Calculated properties

Q: What does r2SCAN give for Si8C6SnGe [#6]?
A: The formation energy is 0.2 eV per atom.

Task: estimate the HSE06 result for Na2Sb2SeS3 [Pm].
Answer: median energy of the optical transitions 4.570 eV and energy of mixing from NaSbSe2 and NaSbS2 in the R-3m structure -2.089 meV/atom